AuI (P42/ncm), +3% biaxial strain in the (001) plane by DFT-LDA -> strain energy per atom 6.119 meV/atom, ⟨σ∥⟩ (tension positive) 1.016 GPa
CdCa5O6 (Cm), -1.5% uniaxial strain parallel to [100] by GGA-PBEsol -> strain energy per atom 1.294 meV/atom, σ_uniaxial (tensile > 0) -1.716 GPa
fluorite-type SrF2, +2% (110) biaxial strain by DFT-LDA -> strain energy per atom 4.689 meV/atom, ⟨σ∥⟩ (tension positive) 2.658 GPa
GaN, +2.4% (10-10) biaxial strain by GGA-PBE -> strain energy per atom 14.45 meV/atom, ⟨σ∥⟩ (tension positive) 8.072 GPa
CoFe7 (Cmmm), +2.4% shear deformation between [010] and [001] by MEAM (force field) -> strain energy per atom 0.774 meV/atom, shearing stress (τ) 0.882 GPa
TiSn3Se8 (P-3m1), +2% uniaxial strain along [1-100] by MACE-MPA-0+D3(BJ) (machine-learned potential) -> strain energy per atom 2.585 meV/atom, σ_uniaxial (tensile > 0) 1.663 GPa
InAs, +5.4% shear deformation between [001] and [110] by DFT-LDA -> strain energy per atom 9.150 meV/atom, shearing stress (τ) 2.010 GPa
Al3CuNi (P3m1), +2.4% shear deformation between [1-100] and [0001] by PET-OMAD-S (machine-learned potential) -> strain energy per atom 1.894 meV/atom, shearing stress (τ) 1.782 GPa